First-principles data

C₁₂H₁₂FeN₁₀O₂ [P2₁/c] was studied in r2SCAN+rVV10, where its Fe 3d PDOS per atom integrated over occupied states equals 6.5, its occupied Fe 3d band center relative to the valence band maximum equals -0.77 eV, its C 2p PDOS per atom integrated over occupied states equals 2.5, its occupied C 2p band center relative to the valence band maximum equals -6.21 eV, its O 2p PDOS per atom integrated over occupied states equals 5.0 and its occupied O 2p band center relative to the valence band maximum equals -6.13 eV.
Within r2SCAN meta-GGA, C6H4S4 [P21/c] is found to have a r²SCAN bandgap excluding SOC of 1.39 eV.
HfNbMo14 [Cmmm] was studied in r2SCAN meta-GGA, where its volume-normalised absorption cross-section of a small spherical particle in water over 400–700 nm equals 9.6 μm²/μm³ and its volume-normalised absorption cross-section of a small spherical particle in water over 700–1350 nm equals 3.8 μm²/μm³.
CsBiBe2Cl8 [R-3] was studied in r2SCAN+rVV10, where its average volume per atom equals 25.6 A^3/atom.
RbRh₃S₅ [C2/m] was studied in r2SCAN meta-GGA, where its effective mass of electrons equals 1.60 m_e.
Ca2FeAl2HSi4BO16 [P-1] was studied in r2SCAN+U, where its bulk modulus K equals 123 GPa.
Ni₂BiAs [Pbcm] was studied in r2SCAN meta-GGA, where its volume-normalised absorption cross-section of a small spherical particle in water over 400–700 nm equals 17 μm²/μm³ and its volume-normalised absorption cross-section of a small spherical particle in water over 700–1350 nm equals 3.8 μm²/μm³.
Within r2SCAN meta-GGA, V₉Se₈ [P1] is found to have a C45 of -1.2 GPa, a C46 of 8.1 GPa and a C56 of 3.7 GPa.
Within r2SCAN+U, KMnCl3 [Pm-3m] is found to have an electron effective mass for density of states calculations of 1.9 m_e, an effective density of states in the conduction band at room temperature of 6.5e+19 per cm³, a ΔE to next CB (same spin) of 0.15 eV, an effective hole mass of 2.5 m_e, a density-of-states mass md* for holes of 13 m_e and a valence-band effective DOS at room temperature of 1.2e+21 per cm³.
Within r2SCAN meta-GGA, Ag₅Al [P2/m] is found to have an imaginary dielectric function ε2 (interband only) at 0.5 eV of 56, an imaginary dielectric function ε2 (interband only) at 0.75 eV of 50, an imaginary dielectric function ε2 (interband only) at 1 eV of 34, an imaginary dielectric function ε2 (interband only) at 1.25 eV of 22, an imaginary dielectric function ε2 (interband only) at 1.5 eV of 16 and an imaginary dielectric function ε2 (interband only) at 2 eV of 7.0.
Sr₂VO₄Cl [Pbcm] was studied in r2SCAN meta-GGA, where its C44 equals 34.2 GPa, its C55 equals 21.6 GPa and its C66 equals 30.9 GPa.
Within r2SCAN meta-GGA, CrMn₂Ir [P4/mmm] is found to have a bulk modulus K of 155 GPa.
C₂₀H₂₂N₄O₆ [P1̄] was studied in r2SCAN+rVV10, where its modulus of rigidity (G) equals 4.2 GPa, its Young's modulus equals 11.4 GPa, its ν equals 0.36, its volumetric mass density equals 1.48 g cm⁻³, its bulk modulus −V(∂P/∂V) equals 12.7 GPa and its A^U equals 9.8.
Rb2LaYS4 [P2/m] was studied in r2SCAN+rVV10, where its S 3p PDOS per atom integrated over occupied states equals 4.9 and its occupied S 3p band center relative to the valence band maximum equals -1.16 eV.
C₁₈H₁₁BF₂N₂O₂ [P2₁] was studied in r2SCAN+rVV10 shifted to the HSE06 gap, where its static index of refraction (electronic only) equals 2.03, its high-frequency dielectric constant equals 4.11, its RI at 589 nm equals 2.47, its double refraction at long wavelengths equals 0.668, its Δn(589 nm) equals 1.190 and its photon energy at which the direct absorption coefficient reaches 1 μm⁻¹ equals 2.37 eV.
EuCdPb [P6₃mc] was studied in r2SCAN meta-GGA, where its average atomic basin volume of europium from Bader analysis equals 22.9 Å^3, its average atomic basin volume of cadmium from Bader analysis equals 27.1 Å^3 and its average atomic basin volume of lead from Bader analysis equals 37.1 Å^3.